Simulation summary

We ran r2SCAN on ScHfN2 (P4/mmm) and found that its quadrupole coupling size (Hf) is 252 MHz and its highest NQR line (Hf) is 54.1 MHz.

We ran r²SCAN+rVV10 on C14H20BClFeOSn (P-1) and found that its quadrupole coupling size (B) is 3.71 MHz, its highest NQR line (B) is 1.95 MHz, its field gradient Vzz (O) is 14.0 ×10²¹ V/m², its field gradient's asymmetry (O) is 0.27, its quadrupole coupling size (O) is 8.67 MHz and its highest NQR line (O) is 2.56 MHz.

We ran HSE06 on Ba2B10O17 (P-1) and found that its calculated band gap is 7.63 eV.

We ran r2SCAN on TlCoPuS3 (P21/m) and found that its magnetic moment is 0.00 μB per atom.